Li2SiO3 (space group Cmc21), (110) surface, 13.7 Å film by DFT (LDA) → surface energy σ 1.8 J/m2
tetragonal Fe₂SSe (space group P4mm), two-dimensional (2D) nanosheet, thickness 1 layer by MACE-MPA-0 (machine-learned potential) (remark: doubtful: it includes the strain energy of another functional's geometry) → heat of formation -0.4 eV/atom
tetragonal MgMn₃Te₄ (space group P-4m2), neutral magnesium vacancy, supercell size: 32 atoms by DFT-PBEsol → average outward relaxation of the first-neighbor shell around the defect -0.178 Å, maximum host-atom displacement 0.193 Å
hexagonal NaHg₂ (space group P6/mmm), (10-10) face, 17.9 Å thick by PET-OMAD-S (machine-learned potential) → surface energy σ 0.6 J/m2
monoclinic Ge₂SeTe (space group P2₁/m), two-dimensional (2D) nanosheet, thickness 1 layer by r²SCAN+rVV10 → nearest-neighbor distance averaged over all atoms 2.602 Å, vertical height h between the lowest and highest atoms 2.988 Å, lattice parameter a 4.030 Å, unit-cell parameter b 8.829 Å
wurtzite CdSe (space group P63mc), Mg substituting for Cd, 1 in 18 by DFT-PBE → lattice parameter a 4.367 Å, lattice parameter c 7.128 Å, avg. dopant–NN distance (4 neighbors) 2.609 Å, change in average atomic volume -0.529 %
trigonal CdHgZnSe₃ (space group P3m1), (11-20) face, 6.4 Å thick by DFT-PBEsol → VBM depth below vacuum 5.6 eV
Na3Li3Cl4I2 (space group P2/m), (110) surface, 6.9 Å film by HSE06@PBE → calculated band gap E_g 5.0 eV
orthorhombic ScInN₂ (space group Pmm2), carbon incorporated on the nitrogen sublattice (site 5 of 6), C doping level: 16.7% by WC → calculated widest DOS gap near the Fermi level E_F 0.213 eV, calculated energy gap between occupied and unoccupied states 0.000 eV
hexagonal zinc fluoride (space group P6₂22) by DFT-PBEsol → heat of formation -2.1 eV/atom [measured: ZnF2 (P42/mnm): formation enthalpy -2.641 eV/atom (298 K, fluorine bomb calorimetry)]
Ge4Si (space group C2/m), (001) surface, 8.5 Å film, hydrogen-capped by DFT-PBEsol → slab thickness between the outermost non-H nuclei 7.128 Å, smallest separation between two non-hydrogen atoms 2.360 Å
trigonal Sn₃Ge (space group P3m1), (11-20) face, H-terminated 6.8 Å slab by DFT (LDA) → electron affinity (EA) 4.0 eV